First-principles data

Within HSE, a neutral vacant N site (VN) (next to 2 Hf and 4 Ti) in Hf₃N₆Ti₂Zr in P4/mmm (48 atoms per supercell) is found to have a DOS within ~0.4 eV of EF of 0.320 states/eV per atom.
Fe at the Ir position (FeIr) in IrOTi₃ in I4/mcm (1/8 substitution) was studied in r²SCAN, where its DOS within ~0.4 eV of EF equals 0.684 states/eV per atom.
Within mBEEF, tetragonal Pt₂Si (remark: doubtful) is found to have a DOS within ~0.4 eV of EF of 0.270 states/eV per atom.
Within MS-B86bl, As at the Sb position (AsSb) in PtSb₂Zr₆ in P31m (1/12 substitution) is found to have a DOS within ~0.4 eV of EF of 0.718 states/eV per atom.
Zr2CoNiBi2 in P-4m2 was studied in r²SCAN, where its DOS within ~0.4 eV of EF equals 0.481 states/eV per atom, its VRH shear modulus G equals 61.45 GPa, its Hill Young's modulus EH equals 158.1 GPa, its Poisson's ratio (Hill) equals 0.286, its polycrystalline longitudinal elastic wave velocity vl equals 4.541 km/s and its transverse sound velocity vt of the polycrystalline aggregate equals 2.485 km/s.
A neutral vacant Ti site (VTi) (12-fold site) in AlB₄Ti₃ in Pmmm (32 atoms per supercell) was studied in r2SCAN+rVV10, where its DOS within ~0.4 eV of EF equals 0.366 states/eV per atom.
Within r²SCAN, a neutral Al-on-Mo antisite defect (AlMo) (site 3 of 3) in Al₄Cu₄Mo₃ in Cm (33 atoms per supercell) is found to have a DOS within ~0.4 eV of EF of 0.527 states/eV per atom.
Ga₄HfV₂ in I4/mmm was studied in GGA-PBEsol, where its DOS within ~0.4 eV of EF equals 0.464 states/eV per atom.
Within HSE03, AuSn4Sb5 in Fmmm is found to have a DOS within ~0.4 eV of EF of 0.478 states/eV per atom.
Within HSE, Se substituting for Po in Ra2CuPoO6 in Fm-3m (1 in 4) is found to have a DOS within ~0.4 eV of EF of 0.239 states/eV per atom.
Within HISS, Mg at the Co position (MgCo) in Co₂Si₂Zr in I4/mmm (1/10 substitution) is found to have a DOS within ~0.4 eV of EF of 0.287 states/eV per atom.
Within GGA-PBEsol, Ge at the Al position (GeAl) in AlTa₂W in P4/mmm (1/8 substitution) is found to have a DOS within ~0.4 eV of EF of 0.604 states/eV per atom.
Within GGA-PBEsol, Bi at the Ge position (BiGe) (site 2 of 3) in Ca₂Ge₄PdPt₃ in C222 (1/12 substitution) is found to have a DOS within ~0.4 eV of EF of 0.484 states/eV per atom.
Within GGA-PBEsol, a neutral Bi-on-Ag antisite defect (BiAg) (site 2 of 3) in Ag₄Ba₂BiSn₃ in P4̄m2 (30 atoms per supercell) is found to have a DOS within ~0.4 eV of EF of 0.402 states/eV per atom.
Within LDA, La3Y12Sc in P4/mmm is found to have a DOS within ~0.4 eV of EF of 1.650 states/eV per atom.
Within rev-vdW-DF2, CuPt₉Zn₂ in P4/mmm is found to have a DOS within ~0.4 eV of EF of 0.771 states/eV per atom.
Within SOGGA, Cu2SnTe3 in Cm is found to have a DOS within ~0.4 eV of EF of 0.224 states/eV per atom.
Within optB88-vdW, a neutral In vacancy (4-fold site) in Sr3In7Ga4 in P-1 (28-atom cell) is found to have a DOS within ~0.4 eV of EF of 0.389 states/eV per atom.
Within HSE, Sc at the Ca position (ScCa) (next to 12 Al, 3 Ba and 1 Ca) in Al₈BaCa₃ in P3m1 (1/9 substitution) is found to have a DOS within ~0.4 eV of EF of 0.418 states/eV per atom.
Within HSEsol, Se₂Ta in R3̄m is found to have a DOS within ~0.4 eV of EF of 0.397 states/eV per atom.
Pd at the Rh position (PdRh) in Ag₃Ca₄Rh in R3̄m (1/4 substitution) was studied in r²SCAN, where its DOS within ~0.4 eV of EF equals 0.501 states/eV per atom.
Zn at the Cu position (ZnCu) in CuMgPd₂ in C2/m (1/8 substitution) was studied in LDA, where its DOS within ~0.4 eV of EF equals 0.235 states/eV per atom.
Within MS1, InPd₆Sb in P6̄m2 is found to have a DOS within ~0.4 eV of EF of 0.452 states/eV per atom.
Within r2SCAN-L, L12 Al₃Ti in Pm3̄m is found to have a DOS within ~0.4 eV of EF of 0.554 states/eV per atom.